| Crystal | Space group | Theory | Result |
|---|---|---|---|
| (110) LiC₃₂O₄N₂H₃₃ surface | P1 | r2SCAN+D4 | surface energy per unit area 0.11 J/m^2 |
| InTaO₃ | Fd-3m | r²SCAN | D_calc 7.71 g/cm^3; formation energy with respect to competing phases 58 meV atom⁻¹; cohesive energy (E_coh) 6.21 eV atom⁻¹; total DOS at the Fermi energy 0.05 per eV per atom |